When intermetallic K2AuBi (Cmcm, #63) is calculated with mBJ, the theoretical mBJ band gap indirectness (E_dir − E_g) is 0.06 eV.